Simulation summary

Compound & System & Method & Remark & Hf 4f7/2 binding energy shift relative to the substrate peak [eV] & Hf 4f7/2 initial-state shift vs. the substrate line [eV] & Relaxation contribution to the Hf 4f7/2 chemical shift with respect to the substrate peak [eV] \\
\hline
fluorinated (001) surface of monoclinic HfO2 with a bridging F coverage of 7.6 nm⁻² & surface Hf atom (bonded to 5 O and 2 F, and to F of the adsorbate; 1.4 Å below the adsorbate-free surface's top heavy atom) beside intact adsorbed BF3, adsorption density 0.95 nm⁻² & r²SCAN ΔSCF on r²SCAN+rVV10 geometries & its lab check passed, but had no case like this; one of several forms of this termination; the surface is metastable, as it has a lower form; less sure for a transition metal in a compound & 0.74 & 0.47 & 0.27 \\